First-principles data

We ran r2SCAN+rVV10 on CsReO$_4$ in Pbcn and found that its shear modulus μ is 5 GPa and its tensile modulus is 13 GPa.